Calculations on MgCuF6 [No. 149] with HSE06 hybrid DFT yield a max abs(m) in Cu atomic spheres of 0.58 μB and a max abs(m) in F atomic spheres of 0.14 μB.
With HSE06 hybrid DFT, we obtain for Sc7BBr12 [No. 148] a max abs(m) in Sc atomic spheres of 0.53 μB and a max abs(m) in B atomic spheres of 0.13 μB.
Calculations on Ba3YSn2O9 [P-3m1] with HSE06 hybrid DFT yield a max abs(m) in O atomic spheres of 0.14 μB.
With HSE06 hybrid DFT, we obtain for CrTlRb2F6 [No. 225] a max abs(m) in Cr atomic spheres of 2.43 μB.